Calculated properties

NiRb₂Br₄Cl₂ [I4/mmm], neutral vacant rubidium site, 36-atom cell, μ_i = μ_i(pure element) by SOGGA (remark: doubtful: it includes the strain energy of another functional's geometry) -> formation energy 4.6 eV
RhFe₂Ti, (110) thin film, thickness ≈ 8 Å, Os substituted for the outermost Fe by MS-B86bl -> density of states within about 0.2 eV of the Fermi level 0.827 states/eV per atom, spin polarisation near the Fermi level 3.96 %, largest spin moment on one atom 2.892 μB
(010)-oriented Ga₂SSeTe surface [Cc], 6.9 Å thick film by sX-LDA -> calculated smallest direct gap 1.553 eV
Al₂Cu₄Y [I4/mmm], substitutional nickel on the copper site, substitution level 1/16 by r2SCAN -> density of states within about 0.4 eV of the Fermi level 0.372 states/eV per atom
Rb5CuSb2 [R-3m] by PBEsol -> formation energy -0.3 eV/atom
La₆GeSe₅ [C2/m], substitutional iodine on the selenium site (site 3 of 3), substitution level 1/15 by SCAN+rVV10 (remark: doubtful: it includes the strain energy of another functional's geometry) -> substitution energy 1.9 eV
(101̄0)-oriented Mo₃W₅ surface [R32], 6.1 Å thick film by HSE06 -> density of states within about 0.2 eV of the Fermi level 0.699 states/eV per atom
(110)-oriented InFrO₂ surface [I4̄2d], 6.7 Å thick film by r2SCAN -> ionization energy 4.6 eV
Fe₅USi₃ [P4/mmm], neutral vacant iron site (14-fold site), 36-atom cell, μ_i = μ_i(pure element) by MACE-MPA-0 (machine-learned potential) -> formation energy 1.7 eV
(010)-oriented ZrScSr₂O₆ surface [P2₁/c], 11.6 Å thick film by r2SCAN -> mean distance to the nearest neighbour 2.136 Å, distance between the film's outermost nuclei 10.64 Å, shortest distance between two atoms 1.961 Å
Ga₄NPAs₂ [Amm2], substitutional silicon on the arsenic site, substitution level 1/8 by HSE06 -> substitution energy 1.7 eV
Ta2RuSi2 [C2/m], (001) surface, 7.9 Å film by LDA -> density of states within about 0.2 eV of the Fermi level 0.859 states/eV per atom
HfSnSe2Te2 [C2/m], (100) surface, 6.2 Å film by HSE06 (remark: doubtful: it includes the strain energy of another functional's geometry) -> surface energy -0.1 J/m2
InAlSe₂ [Cm] by r2SCAN+D3(BJ) -> formation energy -0.8 eV/atom
Ca₄Sr₃Ba₂ [C2/m], neutral vacant calcium site (next to 2 Ba, 4 Ca and 6 Sr), 36-site supercell by PBEsol -> density of states within about 0.4 eV of the Fermi level 1.459 states/eV per atom
Mn₂La₂CGe₂ [C2/m] by SOGGA -> density of states within about 0.2 eV of the Fermi level 0.924 states/eV per atom
Al₄Ni₃Ru₂Ti [P4mm] by SevenNet-l3i5 (machine-learned potential) -> bulk modulus 198 GPa
HfK₂H₄F₂ [Amm2] by PBEsol -> volume 12 Å³/atom
Zn₄Hg₂S₃Se₃ [P3m1], substitutional cadmium on the mercury site (site 2 of 2), substitution level 1/8 by optB88-vdW (remark: doubtful: it includes the strain energy of another functional's geometry) -> substitution energy -0.8 eV
Y3GaN [R-3m], Al substituting for Ga, 1 in 7 by PET-OMAD-S (machine-learned potential) -> substitution energy 0.3 eV
Ti4Al3 [Cmmm], neutral Al vacancy, 28-atom cell, Al-rich by PET-OMAD-S (machine-learned potential) -> formation energy 2.4 eV
TiS₂I₂, isolated sheet by r2SCAN+D3(BJ) -> ionization energy 6.1 eV
Ni₂ZrSi₂ [I4/mmm] by vdW-DF2 -> density of states within about 0.4 eV of the Fermi level 0.596 states/eV per atom
MnFe2Ni3 [P4/mmm], Au substituting for Ni (site 4 of 4), 8.33% Au by PBEsol -> density of states within about 0.4 eV of the Fermi level 1.040 states/eV per atom, spin polarisation near the Fermi level 4.15 %, net spin moment of the cell 35.03 μB, largest spin moment on one atom 2.610 μB